{"compound": "adsorbate-free monoclinic ZrO2(-111) surface", "system": "ordered monolayer of the carboxylic acid C12H24O2 (R-COOH → RCOO* + H*, R = undecyl, H* on a surface anion)", "method": "r²SCAN+rVV10 on rev-vdW-DF2 geometries", "remark": "not checked against measurements; a small difference, which magnifies errors", "reaction energy per added molecule (on going from 2.25 to 4.51 per nm², negative if favourable) [eV]": -2.6}
{"compound": "uncoated wurtzite-phase ZnO (10-10)", "system": "ordered monolayer of the carboxylic acid C11H5F17O2 (R-COOH → RCOO* + H*, R = 1H,1H,2H,2H-perfluorodecyl, H* on a surface anion)", "method": "BEEF-vdW on rev-vdW-DF2 geometries", "remark": "not checked against measurements; a small difference, which magnifies errors", "reaction energy per added molecule (on going from 1.99 to 2.39 per nm², negative if favourable) [eV]": -3.1, "reaction energy per added molecule (on going from 2.39 to 2.98 per nm², negative if favourable) [eV]": -3.5}
{"compound": "hydroxylated alpha-Al2O3(1-102), 4.1 terminal OH nm⁻² and 4.1 bridging OH nm⁻²", "system": "ordered monolayer of the aminosilane C10H17NSi (O-H* + R-SiMe2(NMe2) → O-SiMe2R* + HNMe2, R = phenyl)", "method": "rev-vdW-DF2", "remark": "not checked against measurements; a small difference, which magnifies errors", "reaction energy per added molecule (on going from 2.05 to 2.74 per nm², negative if favourable) [eV]": -0.4}
{"compound": "bare (111)-oriented iridium surface", "system": "ordered monolayer of the carboxylic acid C9H18O2 (R-COOH → RCOO* + ½ H2, R = octyl)", "method": "optB88-vdW on rev-vdW-DF2 geometries", "remark": "not checked against measurements; a thicker slab probably binds a little more strongly; a small difference, which magnifies errors", "reaction energy per added molecule (on going from 3.93 to 4.49 per nm², negative if favourable) [eV]": -1.6, "reaction energy per added molecule (on going from 4.49 to 5.24 per nm², negative if favourable) [eV]": -1.7}